GaAl3As3Sb (Amm2)
functional: PBEsol
E_f: -0.3 eV per atom

Ag7Al (P4/mmm), neutral Al vacancy defect (VAl), cell size N_atoms = 32
functional: PBEsol
DOS within ~0.4 eV of EF: 0.291 states/eV per atom

Cu2O3Sr (Cmmm), Ca-on-Cu substitution (CaCu), 1 out of 12
functional: r2SCAN
substitution energy: -3.7 eV

Ca3Mg4 (P63/m), (0001) surface plane, film thickness 13.6 Å
functional: LDA
DOS within ~0.2 eV of EF: 0.886 states/eV per atom

Al2B7CMo2 (P1), intermediate pair configuration
functional: HISS
remark: doubtful: it includes the strain energy of another functional's geometry
pair binding energy (negative = bound): -0.067 eV

AlGaMg4Pd2 (P-6m2), (11-20) surface plane, film thickness 4.4 Å
functional: BEEF-vdW
remark: doubtful
DOS within ~0.2 eV of EF: 0.727 states/eV per atom

Al2AuCa (Cmcm), (001) surface plane, film thickness 14.0 Å
functional: HSE06
remark: doubtful: it includes the strain energy of another functional's geometry
surface energy γ: 1.4 J m⁻²

As6Ga5In2Sb (Cm), neutral As vacancy defect (VAs) (site 4 of 6), 42-atom simulation cell, with respect to the elemental phases
functional: PBEsol
remark: doubtful
defect formation enthalpy ΔHf: 2.8 eV